Simulation summary

Crystal, Symmetry, System, Functional, Remark, Result
trigonal Al2NP(11-20), P3m1, 3.5 Å film, HSE06, -, E_vac − E_VBM 6.37 eV
RbKLa2Mg4O8, I4/mmm, -, PBEsol, -, CBM effective mass 0.33 m_0
monoclinic TlGa3Ge4Te4, Cm, "2D sheet, 2 layers", PBE0+D3(BJ), "doubtful: the step to a band edge, which was taken from another method's bands, may not hold here", calculated smallest valence-to-conduction band gap at the same k-point 1.240 eV
tetragonal bismuth oxytelluride (Bi2O2Te), I4/mmm, -, r²SCAN, doubtful: the gap is so narrow that the bands may be crossed or inverted, calculated E_gap 0.14 eV
trigonal VSSe, P3m1, -, PBEsol, doubtful: it includes the strain energy of another functional's geometry, ΔH_f -0.84 eV/atom
alpha-diplatinum silicide(100), -, 6.0 Å film, PBE, -, mean density of states in a window of roughly ±0.2 eV centred on E_F 0.317 states/eV per atom
rhombohedral ReSTe, R3m, "2D sheet, 1 layer", PBE, doubtful, work function Φ 4.65 eV
orthorhombic titanium monosilicide (TiSi), Cmmm, "Ge-on-Si substitution (Ge_Si), under +1.2% of biaxial strain in the (100) plane, 25% Ge", PBEsol, -, mean density of states in a window of roughly ±0.4 eV centred on E_F 0.601 states/eV per atom